Computed values

OsBrF5 (space group P4/n); r²SCAN; volume: 18.2 Å³ per atom